Simulation summary

1. SnSrC in Ama2: r2SCAN meta-GGA volume 25.3 Å³ per atom
2. TiO4C in Fdd2: r2SCAN+rVV10 volume 11.3 Å³ per atom
3. AuWTiHf in P4/nmm: r2SCAN meta-GGA volume 17.6 Å³ per atom
4. Al3O4 in C2/m: r2SCAN meta-GGA volume 10.4 Å³ per atom
5. Ta3N2 in Pbcn: r2SCAN meta-GGA volume 12.3 Å³ per atom
6. Zr2FeMnO5N in P31m: r2SCAN+U volume 11.9 Å³ per atom
7. Co6RhPt in P4/mmm: r2SCAN meta-GGA volume 12.1 Å³ per atom
8. SrW2O7 in Cmc21: r2SCAN meta-GGA volume 13.6 Å³ per atom
9. Ti2SiO6 in P42/mnm: r2SCAN meta-GGA volume 9.5 Å³ per atom
10. aeschynite-type WCrDyO6: r2SCAN+U volume 11.4 Å³ per atom
11. MoN7 in P4mm: GGA-PBEsol volume 20.7 Å³ per atom
12. NbF in P1: r2SCAN meta-GGA volume 18.8 Å³ per atom
13. Mn3Zn2Ge5 in Cmmm: r2SCAN meta-GGA volume 17.4 Å³ per atom
14. Mo2WN3 in C2/m: r2SCAN meta-GGA volume 10.9 Å³ per atom
15. Zn3Sb2As4 in P21/c: r2SCAN+rVV10 volume 25.4 Å³ per atom
16. VNb2N3 in P63/mmc: r2SCAN meta-GGA volume 10.2 Å³ per atom
17. Al3CdSb5 in P1: r2SCAN+rVV10 volume 27.0 Å³ per atom
18. Th2PON in P3m1: r2SCAN meta-GGA volume 19.4 Å³ per atom
19. BiP2O6F in P-1: r2SCAN+rVV10 volume 15.5 Å³ per atom
20. CmSBr in Pmmn: r2SCAN+rVV10 volume 30.1 Å³ per atom
21. Ru2MgO5 in P21/c: r2SCAN meta-GGA volume 10.2 Å³ per atom
22. Zn2Y2Se5 in I-4m2: r2SCAN+rVV10 volume 25.8 Å³ per atom
23. Y3Gd2CaKO5Cl6 in Cm: HSE06 hybrid DFT volume 23.5 Å³ per atom
24. Cd3SnP2S2 in P-4m2: r2SCAN+rVV10 volume 25.1 Å³ per atom
25. NbCr2N2 in P-3: r2SCAN+rVV10 volume 11.3 Å³ per atom
26. MoAu4Te4 in P3: r2SCAN+rVV10 volume 23.9 Å³ per atom
27. NiMn5Si6 in P21/m: r2SCAN meta-GGA volume 12.8 Å³ per atom
28. Bi2TaTi in P4/nmm: r2SCAN+rVV10 volume 24.4 Å³ per atom
29. Cu2LuLaO6 in Pmn21: r2SCAN+U volume 11.9 Å³ per atom
30. Ni2BaCl6 in Fd-3m: r2SCAN+U volume 25.4 Å³ per atom
31. Sn6Sr in R-3m: r2SCAN+rVV10 volume 34.6 Å³ per atom
32. Bi4RhScBa3 in Cm: r2SCAN meta-GGA volume 35.1 Å³ per atom